DFT results

Q: What does r²SCAN, averaged at 300 K give for BeWO4 (I-4)?
A: The avg. m_h* is 3.28 mₑ.

Task: estimate the r²SCAN, averaged at 300 K result for tetragonal WCaO₄ (I4₁/a, No. 88).
Answer: avg. m_h* 3.17 mₑ

Q: What does r²SCAN, averaged at 300 K give for rhombohedral SnInF₃ (R3̄, No. 148)?
A: The avg. m_h* is 0.82 mₑ.

Task: estimate the r²SCAN+rVV10, averaged at 300 K result for Li2PdF4 (P21/c).
Answer: avg. m_h* 1.41 mₑ

Q: What does r²SCAN+rVV10, averaged at 300 K give for rhombohedral VAlO₄ (R32, No. 155)?
A: The avg. m_h* is 5.83 mₑ.

Q: What does r²SCAN+rVV10, averaged at 300 K give for trigonal TaCdAsO₆ (P312, No. 149)?
A: The avg. m_h* is 2.39 mₑ.

Q: What does r²SCAN+rVV10, averaged at 300 K give for ZrSnO4 (P2/c)?
A: The avg. m_h* is 2.88 mₑ.

Task: estimate the r²SCAN+rVV10, averaged at 300 K result for orthorhombic Sn₂OIF (Cmme, No. 67).
Answer: avg. m_h* 1.14 mₑ